Calculated properties

WCr [P4/nmm] by r2SCAN+rVV10 → electronic DOS in a window of about ±0.2 eV centered on the Fermi energy 0.532 states/eV per atom, average Fermi velocity 4.132 10⁵ m/s
MgCu$_6$O$_8$ [Fm$\bar{3}$m], neutral vacant copper site, 30-atom simulation cell by HISS → electronic DOS in a window of about ±0.4 eV centered on the Fermi energy 0.321 states/eV per atom
LiMnF$_4$(010) surface [P2$_1$/c], t$_{film}$ = 4.6 Å by r2SCAN+rVV10 → γ$_{surf}$ 0.55 J/m2
Pt$_2$Pd$_4$In(001) surface [C2/m], t$_{film}$ = 12.5 Å by r2SCAN+SOC → work function 5.28 eV
La$_3$Fe$_2$B$_2$N$_3$(100) surface [I4/mmm], t$_{film}$ = 3.6 Å by PBEsol+SOC → electronic DOS in a window of about ±0.2 eV centered on the Fermi energy 0.665 states/eV per atom, largest local spin magnetic moment μ$_{spin}$ 2.414 Bohr magnetons, maximum absolute local orbital moment 0.056 Bohr magnetons
Ti2C [Pnma], (100) surface, 14.9 Å film by HSE06 → theoretical VBM–CBM gap 0.00 eV
zircon-type gadolinium vanadate, zirconium dopant on a vanadium site, x_Zr = 25% by HSE06 → theoretical largest energy gap near the Fermi level 4.148 eV, theoretical HOMO-LUMO energy gap ΔE$_{HL}$ 0.000 eV, total magnetic moment per cell 27 Bohr magnetons, largest local spin magnetic moment μ$_{spin}$ 6.851 Bohr magnetons
ordered Si$_{0.25}$Ge$_{0.75}$SSe [P1] by rev-vdW-DF2 → atomic volume 25.7 Å3/atom